Computed values

| Crystal | Symmetry | System | Theory | Result |
|---|---|---|---|---|
| CoNi₂Al₄ | #166 | iron substituting for nickel, 1 in 8 | PBEsol+DMFT | largest lasting moment of a d shell in the paramagnet 0.282 μB; largest instantaneous moment of a d shell 1.653 μB |
| Ca2MnO3 | P-3m1 | In substituting for Mn, 1 in 4 | PBEsol+DMFT | largest lasting moment of a d shell in the paramagnet 4.877 μB; largest instantaneous moment of a d shell 4.889 μB |
| Cr₂MoCo₅ | #65 | - | PBEsol+DMFT | largest lasting moment of a d shell in the paramagnet 0.436 μB; largest instantaneous moment of a d shell 2.086 μB; mass enhancement of the quasiparticles 1.522 |
| ScMn₂Al₄ | #139 | - | PBEsol+DMFT | largest lasting moment of a d shell in the paramagnet 1.608 μB; largest instantaneous moment of a d shell 2.475 μB; mass enhancement of the quasiparticles 2.900 |